Computed values

| formula | space group | theory | result |
|---|---|---|---|
| Y6MoO12 | R-3 | MACE-MPA-0 (machine-learned potential) | elastic constant C44 67.15 GPa; ν (Hill average) 0.306 |
| disodium hexafluorotitanate | P-31m | PBEsol | elastic constant C44 33.09 GPa; ω_max(Γ) of the simulation cell 591.8 1/cm; ν (Hill average) 0.271; longitudinal sound velocity vl (polycrystalline) 5.188 km s⁻¹; S-wave velocity of the polycrystalline material 2.907 km s⁻¹; elastic Debye temperature θD 410.1 K |
| YZrPSe | R3m | PET-OMat-S (machine-learned potential) | elastic constant C44 69.35 GPa; ν (Hill average) 0.257; longitudinal sound velocity vl (polycrystalline) 5.428 km s⁻¹; S-wave velocity of the polycrystalline material 3.105 km s⁻¹; elastic Debye temperature θD 369.4 K |
| KNa2LaI6 | R3 | r²SCAN | elastic constant C44 5.76 GPa; ν (Hill average) 0.338; longitudinal sound velocity vl (polycrystalline) 2.257 km s⁻¹; S-wave velocity of the polycrystalline material 1.117 km s⁻¹; elastic Debye temperature θD 106.0 K |